Computed values

crystal	space group	system	method	remark	result
Rb4PuO5	I4/m, No. 87	-	r2SCAN	-	effective density of states at the valence band edge at room temperature 1.6e+21 per cm³; spacing between the uppermost valence band and the next one of like spin 0.00 eV; ΔE to VB top of opposite spin 1.05 eV
Fe6CoPt12	R-3, No. 148	-	r2SCAN	-	iron electric field gradient (V_zz) -0.74 ×10²¹ V/m²; EFG asymmetry (Fe) 0.83; cobalt electric field gradient (V_zz) 0.47 ×10²¹ V/m²; EFG asymmetry (Co) 0.00; abs(C_Q) for Co 4.80 MHz; highest nuclear quadrupole resonance frequency of cobalt 1.03 MHz
Ba4NBr3	Pmn2_1, No. 31	-	r2SCAN+rVV10	-	E above hull 37 meV atom⁻¹
MnIr2Pt	P4/mmm, No. 123	-	r2SCAN + SOC	-	magnetocrystalline anisotropy K 4.37 MJ/m³; magnetocrystalline anisotropy (MCA) 1.6 meV per magnetic atom
C10H10AuClN2S2	C2/c, No. 15	-	r2SCAN+rVV10	-	gold electric field gradient (V_zz) -63.1 ×10²¹ V/m²; EFG asymmetry (Au) 0.39
SnSe2	I-42d, No. 122	-	r2SCAN+rVV10	-	per-axis rms displacement of Sn atoms from equilibrium at 298 K 0.124 angstrom; per-axis rms displacement of Se atoms from equilibrium at 298 K 0.146 angstrom
Cs3Lu2Cl9	R-3c, No. 167	-	r2SCAN+rVV10 and r2SCAN	-	Fröhlich coupling constant α for holes 7.63
Bi3Te2S	P-3m1	holes	HSE06 + SOC	-	600 K Seebeck coefficient when doped to 1e+18 carriers per cubic centimeter 24 μV/K; 600 K Seebeck coefficient when doped to 1e+19 carriers per cubic centimeter 29 μV/K
SrF3	Cmcm, No. 63	-	r2SCAN	-	magnetic moment 0.25 Bohr magnetons per atom
Ta2NbWB4	Amm2	-	r2SCAN	-	minimum unscreened plasma energy over polarizations 4.76 eV; lowest-energy plasmon 23.03 eV
Ba2(BO3)Br	P-3m1, No. 164	F on the O site, optimal growth conditions for forming the defect	r2SCAN with HSE06 band edges	further charges may be stable	midgap formation energy 0.27 eV
rhombohedral perovskite LaAlO3	-	N on the O site complexed with Mg on the Al site	HSE06	-	E_bind (> 0 is attractive) for Fermi energy at the valence band edge 0.87 eV; E_bind (> 0 is attractive) for Fermi energy at mid-gap -0.48 eV; E_bind (> 0 is attractive) for Fermi energy at the conduction band edge -0.48 eV
BiGaS3	Ama2, No. 40	-	HSE06 + SOC	-	intrinsic electrical conductivity in the a direction divided by the relaxation time at 900 K 5.6e-05 ×10¹⁸ per Ω m s; intrinsic σ/τ along b at 900 K 3.7e-05 ×10¹⁸ per Ω m s; ratio of c-axis electrical conductivity to relaxation time at 900 K without doping 1.8e-05 ×10¹⁸ per Ω m s
K4Ru2H7P4O18	P2_1/c, No. 14	-	r2SCAN shifted to the HSE06 gap	-	n_∞ 1.75; high-frequency dielectric constant 3.06; n at 589 nm 1.10; birefringence in the long-wavelength limit 0.233; birefringence at 589 nm 1.691; direct absorption edge (α = 1 μm⁻¹) 1.96 eV
Hf6Co5Pt	Cmmm, No. 65	-	r2SCAN + SOC	-	magnetocrystalline anisotropy K 0.40 MJ/m³; magnetocrystalline anisotropy (MCA) 0.098 meV per magnetic atom; anisotropy field 2.7 T; magnetic hardness parameter √(K/(μ₀M_s²)) 1.93; theoretical maximum energy product 27 kJ/m³
La3IrGa3	C2/m, No. 12	193Ir Mössbauer resonance	r2SCAN	-	ΔE_Q(Ir) 3.53 mm/s; iridium electric field gradient (V_zz) 22.3 ×10²¹ V/m²; EFG asymmetry (Ir) 0.41
Na2FeOsO6	C2/m	-	r2SCAN	-	spin-wave exchange stiffness D 74 meV Å²; micromagnetic exchange constant 1.1 pJ/m
La2YAu2	P4/mbm	-	r2SCAN	-	EFG asymmetry (La) 0.26
Sr5Pd2Au2	Cmce	-	r2SCAN	-	gold electric field gradient (V_zz) -1.60 ×10²¹ V/m²; EFG asymmetry (Au) 0.21
Ti2MnRh3	P4/mmm, No. 123	-	r2SCAN + SOC	-	orbital moment of Mn for c-axis magnetisation 0.012 μ_B; orbital moment per Mn atom (M ∥ a) 0.015 μ_B
WN2	Fd-3m, No. 227	Nb on the W site	r2SCAN with HSE06 band edges	-	E(-/0) - E_VBM 0.39 eV
La8RuIrPd2	P2/m, No. 10	-	r2SCAN	-	iridium electric field gradient (V_zz) -21.5 ×10²¹ V/m²; EFG asymmetry (Ir) 0.84
SrB12H12	P31c, No. 159	at 300 kelvin	r2SCAN	-	percentage contribution of four-phonon processes to the scattering of heat-carrying phonons 9; percentage of lattice thermal conductivity from wave-like tunnelling 8
BaCrTeO6	C2, No. 5	-	r2SCAN	-	rms displacement u_rms of Ba along [100] at T = 298 K 0.103 angstrom; rms displacement of Ba along the b axis at 298 K 0.105 angstrom; Ba c-axis RMS displacement at 298 K 0.079 angstrom; rms displacement u_rms of Cr along [100] at T = 298 K 0.076 angstrom; rms displacement of Cr along the b axis at 298 K 0.067 angstrom; Cr c-axis RMS displacement at 298 K 0.086 angstrom
K2Li2PuSe4	C2/m, No. 12	-	r2SCAN+rVV10	-	potassium electric field gradient (V_zz) -0.52 ×10²¹ V/m²; EFG asymmetry (K) 0.22; abs(C_Q) for K 0.751 MHz; highest nuclear quadrupole resonance frequency of potassium 0.378 MHz; lithium electric field gradient (V_zz) -0.027 ×10²¹ V/m²; EFG asymmetry (Li) 0.44
diamond (C)	-	substitutional P atom complexed with a substitutional P atom	r2SCAN	-	E_bind (> 0 is attractive) for (P_{C}-P_{C})^{2+} formed from P_{C}^{+} + P_{C}^{+} -2.69 eV
CaBi2RuO8	P2/m, No. 10	-	r2SCAN	-	EFG asymmetry (Bi) 0.04
AuAsSe	Pca2_1, No. 29	-	r2SCAN+rVV10	-	gold electric field gradient (V_zz) 24.3 ×10²¹ V/m²; EFG asymmetry (Au) 0.21; abs(C_Q) for Au 321 MHz; highest nuclear quadrupole resonance frequency of gold 162 MHz
K5CuSb2	R-3m, No. 166	-	r2SCAN + SOC	The undoped crystal's own electrons and holes change the coefficient by 10 μV/K or more up to 10¹⁸ per cm³ at 900 K, and the second set's often at heavier doping and lower temperature too. Those values hang on the gap, and on giving electrons and holes the same relaxation time. r2SCAN usually makes a gap too narrow. HSE06 gives these bands a gap of 1.34 eV	thermoelectric power of the undoped crystal at 600 K -931 μV/K
L21 Fe2CrSi	-	-	r2SCAN	-	spacing between the uppermost valence band and the next one of like spin 0.00 eV
Ni2Pt3Ag	P-3m1, No. 164	-	r2SCAN + SOC	-	orbital moment of Ni for c-axis magnetisation 0.046 μ_B; orbital moment per Ni atom (M ∥ a) 0.017 μ_B
K2Mg5Sn3	I4/mmm, No. 139	-	HSE06 + SOC	-	undoped thermopower at 900 K with ∇T along c 3 μV/K